Relaxed structures from a DFT study of the gas-phase protolysis TaBr5 + CH3SH → Ta(CH3S)Br4 + HBr

They can include metastable forms and fragments. Learned potentials proposed many of the starting structures.

A free molecule (4 Br, 1 C, 3 H, 1 S and 1 Ta atoms, singlet), relaxed in ωB97X-D3(BJ):
10
pbc="F F F"
Ta 0.933 -0.749 0.916
Br 1.517 1.522 0.184
Br 0.934 -0.069 3.241
Br 0.063 -2.976 1.471
Br 2.93 -1.669 -0.102
C -1.284 0.918 -1.21
H -1.331 1.76 -0.509
H -0.476 1.08 -1.933
H -2.242 0.821 -1.739
S -1.044 -0.638 -0.321

The reactants' complex (5 Br, 1 C, 4 H, 1 S and 1 Ta atoms, singlet), relaxed in ωB97X-D3(BJ):
12
pbc="F F F"
Ta -0.145 0.021 1.637
Br -2.148 -0.925 0.541
Br 1.16 -1.939 0.836
Br 1.979 1.238 2.032
Br -1.351 2.156 1.859
Br -0.509 -0.805 3.865
C -0.179 -0.172 -2.088
H -1.255 0.004 -2.196
H 0.33 0.059 -3.032
H 0 -1.211 -1.782
S 0.412 0.963 -0.823
H 1.705 0.61 -0.851
